Task: estimate the PET-OMAD-S (machine-learned potential) result for Ba2ZrTiO6 in P4/mmm (-1% uniaxial strain along [001]).
Answer: volume per atom 13.5 Å^3/atom